Calculated properties

We ran r²SCAN ΔSCF on r²SCAN+rVV10 geometries on a surface Ta atom (bonded to 10 Ta, and to C of the adsorbate; level with the adsorbate-free surface's top heavy atom) beside the adsorbed product of the step Et* → CH2=CH2* + H* (earlier: Et is adsorbed alone) on bare Ta(110) (coverage 0.81 per nm²) (remark: the product may have lower forms) and found that its Ta 4f7/2 core-level binding energy (CLBE, Fermi-level reference, aligned to one measured peak) is 21.98 eV, its Ta 4f7/2 relative binding energy (substrate line set to zero) is 0.42 eV, its Ta 4f7/2 CLS in the initial-state approximation, relative to the substrate peak is 0.52 eV and its final-state component of the Ta 4f7/2 CLS (referenced to the substrate line) is -0.10 eV.